First-principles data

| Formula | Symmetry | System | Theory | Result |
|---|---|---|---|---|
| Zn2VO4 | C2/m | (100) surface, 5.1 Å film | GGA-PBEsol | largest on-site spin moment 0.851 μB |
| TbSeO₃Cl | #62 | (010)-oriented surface, thickness t = 3.5 Å | PBEsol+SOC | largest on-site spin moment 5.716 μB; magnitude of the largest atomic orbital magnetic moment 1.281 μB |
| FeBi2HfO6 | P21/c | (010) surface, 6.0 Å film | HSE | largest on-site spin moment 4.041 μB |
| Mg3MnO4 | Pmmm | - | WC+U | largest on-site spin moment 4.448 μB |